First-principles data

aqueous oxidation of the Si-B bond of Si(OH)3-BH3⁻ (a cluster model of boron-doped silicon) by peracetic acid, oxidation in a single elementary step, 1 molar etchant, 3 more waters included explicitly by r²SCAN-D4/SMD//B3LYP-D4 (remark: this method missed its lab check) => G(reactant complex) − G(separated reactants) at 25 °C 10.4 kJ/mol, G(TS) − G(separated reactants) at 25 °C for forming Si-O and B-O while breaking Si-B and O-O 46.7 kJ/mol, relative free energy of the product complex (PC) at 25 °C, with the sum of the isolated reactants set to zero -489.0 kJ/mol
SiHF2 adspecies on the Si termination of TaSi2(10-12) by rev-vdW-DF2 => sum of net atomic Bader charges over the adsorbate -0.54 e, ΔΦ upon adsorption (1 adsorbate per 1.53 nm²) 0.26 eV, highest harmonic vibrational frequency of the adsorbate 1513 1/cm
elemental silicon, Ge–Zn complex (Ge_{Si}–Zn_{Si}), charge -1, spin 1/2, about Cs symmetry, nucleus: Si with 4 Si at 2.36 Å, 3.81 Å from the atom with the most spin, mean of 2 alike by DD-PBE0 on HSE06 geometries (remark: sensitive to the k-mesh; the isotropic part lacks core polarization) => ²⁹Si isotropic hf coupling (Axx + Ayy + Azz)/3 -15.1 MHz, A_dip(²⁹Si) (A∥ = A_iso + 2A_dip) -4.60 MHz
tetragonal P42/nmc HfO2 with Sr substituting 6.25% of the cation sites and charge-compensating vacancies on 3.12% of the O sites, in-plane cell vectors of the polar phase's (111) plane scaled by -2% biaxial strain, own orientation of lowest energy, one special quasi-random Hf30Sr2O62 cell by r²SCAN+rVV10 (remark: the tetragonal cell is distorted, and is tetragonal only on average) => V/N_cation 33.29 Å³, in-plane film stress, averaged over the two in-plane directions (tensile > 0) -3.5 GPa
thermal ALD of RhAl on Al/Rh-terminated RhAl(110) from RhCp(CO)2, then AlH3(N(CH3)3), doses: 10 Pa for 2 s then 100 Pa for 10 s, with 5 s purges by a mean-field microkinetic model on RPBE//rev-vdW-DF2 (worse than guessing on published processes) (remark: this model missed its lab check; the model has no sink for the precursor's carbon, so any that stays limits growth; the cycles deposit an excess of the co-reactant's metal, off the film's composition, with solid C favoured; the co-reactant alone keeps depositing its own metal) => net number of Al atoms deposited per unit area per cycle at 300 °C 1.4e+06 atoms/nm², net number of Rh atoms deposited per unit area per cycle at 300 °C 2.2 atoms/nm²
gaseous V(O)H3, name: trihydridooxovanadium by ωB97M-V//ωB97X-D3(BJ) => H 1s character of the orbital vacated on vertical ionization 58 %, V 3d character of the orbital vacated on vertical ionization 37 %, r_rms of the orbital vacated on vertical ionisation 1.4 Å
bare Si0.5Ge0.5(100), with buckled dimers (p(2×2)) versus amorphous SiO2 with 4.1 OH per nm², initial uptake of PCl3 with no inhibitor, precursor gas at 10 Pa by transition-state theory on rev-vdW-DF2//r²SCAN+rVV10 (no better than guessing on published processes) (remark: this method missed its lab check on sticking probabilities; first steps on ideal surfaces, not a film's selectivity; one patch of a glass that a learned potential made; the slab has a lower form; this approach missed its lab check on selectivity; uptake on bare SiGe may be too high) => log10 of the uptake rate on bare SiGe over that on SiO2 (400 °C) 9.8, log10 of the uptake rate on bare SiGe over that on SiO2 (500 °C) 8.2
Cu-for-Si substitution at the Σ5 (310)[001] STGB of fluorite CoSi2, solute coverage of one atom per 0.89 nm² by r2SCAN meta-GGA (remark: not checked against measurements) => energy change on moving the solute from a substitutional site in bulk CoSi2 to the most stable segregation site -1.27 eV
H loss from AlH2I⁺ to give AlHI⁺ in the gas phase by ωB97M-V//ωB97X-D3(BJ) (remark: not checked against measurements) => energy of dissociation at 0 K 1.15 eV
Ti(CH3)2Cp adsorbed on Al-terminated Al3Ti(110) by optB88-vdW//rev-vdW-DF2 (remark: the same calculation in rev-vdW-DF2 missed its lab check) => formation energy, ΔE_form, using solid Ti, CH4 gas and H2 gas as references 5.11 eV
Σ5 (210)[001] symmetric tilt grain boundary in rutile SnO2 by r2SCAN meta-GGA (remark: from thin grains and few k-points, so it can be tenths of an eV off; the two grains' band edges are offset, which narrows the gap; may depend on the cell's size) => EHO − E_VBM(bulk) -0.02 eV, lowest unoccupied level relative to the bulk CBM -0.10 eV
solid C12H24Si3 (SMILES C[Si](C)(C)C#C[Si](C)(C)C#C[Si](C)(C)C), molecular crystal, space group Fdd2, 2 formula units per primitive cell by rev-vdW-DF2 => density 1.018 g/cm³, smallest unit cell dimension 5.774 Å, lattice constant along the cell axis of intermediate length 18.428 Å, maximum cell length 30.987 Å